PET-OMat-S (machine-learned potential) run on orthorhombic Co2MoTi3 (space group #65) finished: bulk elastic modulus = 166 GPa
PET-OMat-S (machine-learned potential) run on cubic Cu4Pb7Sn (space group #215) finished: VRH shear modulus G = 12.33 GPa, VRH Young's modulus = 33.85 GPa, highest phonon frequency at q = 0 for the cell used in the calculation = 113.7 1/cm, ΔE_mix vs. Fm-3m CuSn2 and Fm-3m CuPb2 = 2.494 meV atom⁻¹, Poisson's ratio (Voigt–Reuss–Hill average) = 0.372, vL (polycrystal) = 2.479 km s⁻¹
DFT-HSE06 run on trigonal Br6CrCs2Li(10-10) surface (space group #164), t_film = 19.3 Å finished: largest atomic spin magnetic moment = 2.964 Bohr magnetons
DFT-HSE06 run on monoclinic Al7Ti3 (space group #12) finished: DOS near EF (about ±0.2 eV) = 0.355 states/eV per atom
r2SCAN+D3(BJ) run on monoclinic Pt2Se10SnV2 (space group #8), two-dimensional (2D) nanosheet, 2-layer stack finished: largest atomic spin magnetic moment = 1.473 Bohr magnetons
DFT-r2SCAN run on Pd7ZnAs2Te2 (space group I4/mmm), Pb substituting for As, 1 in 4 finished: DOS near EF (about ±0.4 eV) = 0.422 states/eV per atom
DFT-r2SCAN run on orthorhombic AlIn2N8Sc5 (space group #21), neutral scandium vacancy (V_Sc) (site 4 of 4), 48 atoms per supercell finished: avg. 1NN radial relaxation around the defect (+ outward, − inward) = 0.128 Å, maximum atomic displacement in the host lattice = 0.150 Å
MACE-MPA-0 (machine-learned potential) run on AgCuSb (space group I4/mmm) finished: VRH shear modulus G = 15.60 GPa, VRH Young's modulus = 43.28 GPa, elastic tensor component C11 = 91.33 GPa, elastic tensor component C12 = 43.70 GPa, elastic tensor component C13 = 50.48 GPa, elastic tensor component C33 = 106.6 GPa
DFT-r2SCAN run on Rb2KTlBr4 (space group P2/m) finished: a-axis length = 8.300 Å, lattice parameter b = 4.797 Å, lattice parameter c = 8.323 Å
r2SCAN50 run on tetragonal SSe2Zn3 (space group #119) finished: calculated maximum bandgap in the neighbourhood of the Fermi energy = 5.242 eV, calculated energy gap between occupied and unoccupied states = 5.242 eV
MACE-MPA-0 (machine-learned potential) run on tetragonal ordered Hf0.8Zr0.2Co (space group #123) finished: cell volume per atom = 15.7 Å³ per atom
DFT-PBEsol run on tetragonal Al4CdGaInLa (space group #99) finished: E_f = -0.15 eV atom⁻¹
DFT-HSE06 run on rhombohedral ordered CdSe0.125Te0.875 (space group #160), neutral tellurium vacancy (V_Te) (site 4 of 7), relative to the pure elements, supercell of 48 atoms finished: formation energy = 2.96 eV
HISS run on monoclinic HfO4Sn(010) surface (space group #13), t_film = 11.5 Å finished: E_vac − E_VBM = 8.84 eV
MS-PBEl run on tetragonal CMgNiRh2 (space group #123), silver dopant on a rhodium site (Ag_Rh), 1 out of 12 finished: DOS near EF (about ±0.4 eV) = 0.415 states/eV per atom
DFT-PBEsol run on orthorhombic CaIrMg2(100) surface (space group #63), t_film = 10.6 Å finished: calculated band gap = 0.00 eV
DFT-r2SCAN run on tetragonal Br7Mn2Rb3(001) surface (space group #139), t_film = 13.6 Å (remark: not the ground state) finished: net magnetization = 0.83 μ_B/atom
MACE-MPA-0 (machine-learned potential) run on monoclinic MnPd6PtRh (space group #8) (remark: not the ground state) finished: speed of sound (shear waves, polycrystal) = 2.266 km s⁻¹, Debye temperature from elastic wave velocities = 305.8 K
DFT-r2SCAN run on D019 Ni3Sn(0001) surface, t_film = 8.4 Å finished: mean NN distance = 2.518 Å, film thickness measured between the outermost atomic centers = 6.675 Å, shortest interatomic distance d_min = 2.486 Å
BEEF-vdW run on tetragonal Ga10PdSr2 (space group #139), potassium dopant on a strontium site (K_Sr), 1 out of 4 (remark: doubtful: it includes the strain energy of another functional's geometry) finished: energy of substitution = 1.34 eV
DFT-r2SCAN run on monoclinic O3TiW(100) surface (space group #12), t_film = 20.8 Å finished: surface energy per unit area = 1.33 J/m2
HSE06+D3(BJ) run on monoclinic ordered Zr0.5Ti0.5Se2 (space group #10), erbium dopant on a zirconium site (Er_Zr), 1 out of 4 finished: total spin magnetic moment of the cell = 2.979 Bohr magnetons, largest atomic spin magnetic moment = 2.966 Bohr magnetons
PET-MAD-S 1.6 (machine-learned potential) run on orthorhombic Bi2OS2 (space group #72), arsenic dopant on a bismuth site (As_Bi), 1 out of 12 finished: energy of substitution = 0.41 eV
r2SCAN+rVV10 run on monoclinic MgS2SeZn2 (space group #8), neutral magnesium vacancy (V_Mg), 36 atoms per supercell (remark: doubtful: the moment doesn't fit the electron count, so bands are partly filled on this k-mesh) finished: total spin magnetic moment of the cell = 1.738 Bohr magnetons, largest atomic spin magnetic moment = 0.307 Bohr magnetons
DFT-HSE06 run on Hf2NbGa (space group P4/mmm) (remark: doubtful: it includes the strain energy of another functional's geometry) finished: E_f = -0.25 eV atom⁻¹
DFT-PBEsol run on tetragonal Al2CaSe4 (space group #97) finished: min. optical phonon freq. at Γ (imag. as negative) = 58.97 1/cm
DFT-PBEsol run on pyrite-type PtP2 (space group Pa-3), neutral P vacancy, 24-atom cell, P-rich finished: formation energy = 3.80 eV
MS1 run on trigonal AuBa6Ni(11-20) surface (space group #163), t_film = 7.7 Å finished: workfunction = 2.23 eV
DFT-r2SCAN run on monoclinic CdO6Sr2Te(010) surface (space group #12), t_film = 11.5 Å finished: CBM depth below vacuum = 4.40 eV
r2SCAN+rVV10 run on monoclinic CdMgS3Zn (space group #8), neutral magnesium-on-cadmium antisite (Mg_Cd), relative to the pure elements, supercell of 36 atoms finished: formation energy = -1.70 eV
DFT-r2SCAN run on orthorhombic ordered Cd0.5Hg0.5Te(001) surface (space group #62), t_film = 18.0 Å (remark: doubtful: it includes the strain energy of another functional's geometry) finished: surface energy per unit area = 0.03 J/m2
r2SCAN+rVV10 run on cubic Cr4MoNb (space group #216), neutral chromium vacancy (V_Cr), 24 atoms per supercell finished: DOS near EF (about ±0.4 eV) = 1.060 states/eV per atom